First-principles data

* B2O3NH3 (R3): r²SCAN, static, by perturbation theory static Kurtz–Perry effective NLO coefficient d$_{KP}$ 1.33 pm/V, maximum static SHG coefficient for parallel polarizations 2.38 pm/V
* LaPt (Cmcm): DFT-r2SCAN total magnetic moment per atom 0.00 μB per atom
* VOs$_3$BeB$_7$ (P6$_3$mc): DFT-r2SCAN mean atomic volume 9.0 Å^3/atom
* Cs$_2$LiPO$_4$ (Cmc2$_1$): DFT-r2SCAN static dielectric constant 7.4
* InSnO$_2$ (I4/mmm): r²SCAN with the gap of HSE06, with independent particles k$_{film}$(248 nm) 1.44, film refractive index at 248 nm 2.36
* Ca4Ta3NbN8 (R-3m): r²SCAN with the coupling to phonons r2SCAN Sommerfeld coefficient 29.07 mJ/(mol K²)
* TiIn3 (I4/mmm): DFT-r2SCAN density 7.75 g/cc, decomposition energy (negative if stable) 91 meV/atom, cohesive energy (E$_{coh}$) 3.10 eV/atom, DOS(E$_F$) 0.45 per eV per atom
* Sc$_4$NbOs$_4$Rh (P4/m): DFT-r2SCAN total magnetic moment per atom 0.00 μB per atom
* beta-PbO2 (P42/mnm): DFT-HSE06 formation energy per atom -0.75 eV/atom [experiment: formation enthalpy -277.4 kJ/mol (plattnerite, 298.15 K)]
* MnFeCo$_4$GaSi(113) slab (P4/mmm): DFT-r2SCAN surface energy γ 2.49 J/m²
* L12 Ni$_3$Pt(111) slab: DFT-r2SCAN workfunction 4.91 eV
* MgSiBP3 (Cc), (010) surface: DFT-r2SCAN surface energy γ 0.80 J/m²
* Mg$_3$NbN$_3$F (R3m): DFT-r2SCAN plasma frequency anisotropy ω$_p$,mid/ω$_p$,max along the principal axes 1, solar absorption efficiency of a flat surface 70 %, visible light transmission (VLT) at 10 nm film thickness 75 %, plasmonic FOM (−Re ε/Im ε) at 633 nm 0.00, reflectivity R(λ = 633 nm) 14 %, difference in reflectivity between polarization directions at a wavelength of 633 nm 10 points
* calcite-type thulium orthoborate: DFT-HSE06 (remark: 4f moments left out) total magnetic moment per atom 0.00 μB per atom
* YTe$_3$Se (P4/nmm): vdW-DF3-opt2 density 6.08 g/cc, DOS(E$_F$) 0.28 per eV per atom
* Hf$_4$C$_3$Br$_2$ (P$\bar{3}$m1), gap: HSE06, wavelength: 193, period: 100, width: 30, height: 150: Meep, on r²SCAN WGP extinction ratio at 193 nm 36.4 dB, TM transmittance of the wire-grid polarizer at 193 nm 27 %
* Hf$_3$Sn$_5$S$_{12}$ (P$\bar{1}$): r²SCAN+rVV10 mean atomic volume 22.2 Å^3/atom
* Hf3TiN4 (Pm-3m): DFT-PBEsol total magnetic moment per atom 0.00 μB per atom
* Os$_2$TaAl (Fm$\bar{3}$m): DFT-HSE06 total magnetic moment per atom 0.00 μB per atom
* CsK2Na3Mo6O12 (P-3m1): r²SCAN+U density 5.50 g/cc, decomposition energy (negative if stable) 52 meV/atom
* FeGa(201) slab (P4/mmm): DFT-r2SCAN surface energy γ 1.39 J/m²
* La$_2$Th$_3$BSb$_3$ (P6$_3$/mcm): DFT-r2SCAN density 8.77 g/cc, cohesive energy (E$_{coh}$) 5.36 eV/atom, DOS(E$_F$) 0.79 per eV per atom
* BeCN2 (I-4m2): r²SCANh static dielectric constant 6.3
* LiGa$_7$N$_7$H (P3m1): DFT-HSE06 mean atomic volume 11.4 Å^3/atom